Mg3Cd2HgS6 (No. 156), Hg-site Li, 1 in every 4 substituted
functional: r2SCAN meta-GGA
substitution energy: -1.03 eV

Al2B5N7 (No. 5), Al-site Pb, 1 in every 6 substituted
functional: r2SCAN meta-GGA
substitution energy: 10.41 eV

Co2Al5 (P63/mmc), In substituting for Al (next to 10 Al and 3 Co), 1 in 20
functional: HSE06 hybrid DFT
substitution energy: 1.02 eV

Ta2O5 (No. 65), Ta-site Ru, 1 in every 8 substituted
functional: r²SCAN+rVV10
substitution energy: 8.05 eV

Pt2Te3 (R-3m), Cd substituting for Pt (next to 3 Pt and 3 Te), 1 in 16
functional: r2SCAN meta-GGA
remark: doubtful: it includes the strain energy of another functional's geometry
substitution energy: 1.12 eV

HfTa2Cr8Al (No. 156), Ta-site Zr (next to 12 Cr, 3 Hf and 1 Ta), 1 in every 6 substituted
functional: HSE06 hybrid DFT
substitution energy: 0.73 eV

Nb3Ru4In (No. 166), Nb-site Sc (8-fold site), 1 in every 12 substituted
functional: r2SCAN meta-GGA
substitution energy: -1.61 eV

Ba2HfFeO6 (Fm-3m), N substituting for O, 1 in 18
functional: r2SCAN meta-GGA
remark: doubtful: it includes the strain energy of another functional's geometry
substitution energy: 4.49 eV